Computed values

Crystal, Space group, System, Method, Result
PrYO₂Te, P4/nmm, "temperature: 300, mass of: Y, mass: 165.0", "Boltzmann equation in r2SCAN, with Y's mass set to 165", "wave-like tunneling fraction of the lattice thermal conductivity at room temperature from the Boltzmann transport equation in r2SCAN with the mass of one element altered 4 %; r2SCAN BTE 4ph share of heat-carrying phonon scattering at room temperature with mass substitution on one element 11 %; phonon mean free path at 50% cumulative lattice thermal conductivity at room temperature (BTE, r2SCAN, one element's mass changed) 6.1 nm"
Sr₂HoSbO₆, P2₁/c, "temperature: 300, mass of: Ho, mass: 45.0", "Boltzmann equation in r2SCAN, with Ho's mass set to 45", "wave-like tunneling fraction of the lattice thermal conductivity at room temperature from the Boltzmann transport equation in r2SCAN with the mass of one element altered 12 %; r2SCAN BTE 4ph share of heat-carrying phonon scattering at room temperature with mass substitution on one element 9 %; phonon mean free path at 50% cumulative lattice thermal conductivity at room temperature (BTE, r2SCAN, one element's mass changed) 37.1 nm"
PtO₂, Pnnm, "temperature: 300, grain: 20, mass of: Pt, mass: 73.0", "Boltzmann equation in r2SCAN, with Pt's mass set to 73", "wave-like tunneling fraction of the lattice thermal conductivity at room temperature from the Boltzmann transport equation in r2SCAN with the mass of one element altered 0.0 %; r2SCAN BTE 4ph share of heat-carrying phonon scattering at room temperature with mass substitution on one element 3 %; phonon mean free path at 50% cumulative lattice thermal conductivity at room temperature (BTE, r2SCAN, one element's mass changed) 153.5 nm; mean phonon thermal conductivity κ_ph for 20 nm grains at room temperature from the Boltzmann transport equation with r2SCAN force constants and an altered mass for one atomic species 16.78 W/m-K"
GaZrS₃, P3m1, "temperature: 300, mass of: Ga, mass: 116.6", "Boltzmann equation in r2SCAN+rVV10, with Ga's mass set to 116.6", "wave-like tunneling fraction of the lattice thermal conductivity at room temperature from the Boltzmann transport equation in r2SCAN with the mass of one element altered 1 %; r2SCAN BTE 4ph share of heat-carrying phonon scattering at room temperature with mass substitution on one element 9 %; phonon mean free path at 50% cumulative lattice thermal conductivity at room temperature (BTE, r2SCAN, one element's mass changed) 65.2 nm"
delafossite AgScO₂, -, "temperature: 300, grain: 20, mass of: Ag, mass: 197.0", "Boltzmann equation in r2SCAN, with Ag's mass set to 197", "wave-like tunneling fraction of the lattice thermal conductivity at room temperature from the Boltzmann transport equation in r2SCAN with the mass of one element altered 1 %; r2SCAN BTE 4ph share of heat-carrying phonon scattering at room temperature with mass substitution on one element 14 %; phonon mean free path at 50% cumulative lattice thermal conductivity at room temperature (BTE, r2SCAN, one element's mass changed) 63.6 nm; mean phonon thermal conductivity κ_ph for 20 nm grains at room temperature from the Boltzmann transport equation with r2SCAN force constants and an altered mass for one atomic species 7.78 W/m-K"
MgRh₂O₄, P2/m, "temperature: 300, grain: 20, mass of: Mg, mass: 40.1", "Boltzmann equation in r2SCAN, with Mg's mass set to 40.1", "wave-like tunneling fraction of the lattice thermal conductivity at room temperature from the Boltzmann transport equation in r2SCAN with the mass of one element altered 2 %; r2SCAN BTE 4ph share of heat-carrying phonon scattering at room temperature with mass substitution on one element 9 %; phonon mean free path at 50% cumulative lattice thermal conductivity at room temperature (BTE, r2SCAN, one element's mass changed) 26.4 nm; mean phonon thermal conductivity κ_ph for 20 nm grains at room temperature from the Boltzmann transport equation with r2SCAN force constants and an altered mass for one atomic species 6.80 W/m-K"
OsPTe, P2₁/c, "temperature: 300, mass of: P, mass: 75.0", "Boltzmann equation in r2SCAN, with P's mass set to 75", "wave-like tunneling fraction of the lattice thermal conductivity at room temperature from the Boltzmann transport equation in r2SCAN with the mass of one element altered 0.0 %; r2SCAN BTE 4ph share of heat-carrying phonon scattering at room temperature with mass substitution on one element 3 %; phonon mean free path at 50% cumulative lattice thermal conductivity at room temperature (BTE, r2SCAN, one element's mass changed) 88.6 nm"
SmOI, P4/nmm, "temperature: 300, mass of: I, mass: 210.0", "Boltzmann equation in r2SCAN+rVV10, with I's mass set to 210", "wave-like tunneling fraction of the lattice thermal conductivity at room temperature from the Boltzmann transport equation in r2SCAN with the mass of one element altered 1 %; r2SCAN BTE 4ph share of heat-carrying phonon scattering at room temperature with mass substitution on one element 8 %; phonon mean free path at 50% cumulative lattice thermal conductivity at room temperature (BTE, r2SCAN, one element's mass changed) 19.4 nm"
Li2HgSiO4, Pnma, "temperature: 300, mass of: Hg, mass: 112.4", "Boltzmann equation in r2SCAN, with Hg's mass set to 112.4", "wave-like tunneling fraction of the lattice thermal conductivity at room temperature from the Boltzmann transport equation in r2SCAN with the mass of one element altered 12 %; r2SCAN BTE 4ph share of heat-carrying phonon scattering at room temperature with mass substitution on one element 12 %; phonon mean free path at 50% cumulative lattice thermal conductivity at room temperature (BTE, r2SCAN, one element's mass changed) 36.5 nm"